When a freestanding sheet of gamma-indium monoselenide (2-layer) is calculated with MACE-MPA-0+D3(BJ) (machine-learned potential), the energy of cleavage is 0.29 J/m^2.
We ran r²SCAN-L on NaTePO5 (P-1) and found that its absorption edge at α = 10 μm⁻¹ is 4.425 eV, its R at 589 nm is 10.45 %, its index of refraction at 589 nm is 1.955, its k at 589 nm is 0.000, its index of refraction at 193 nm is 1.981 and its k at 193 nm is 1.081.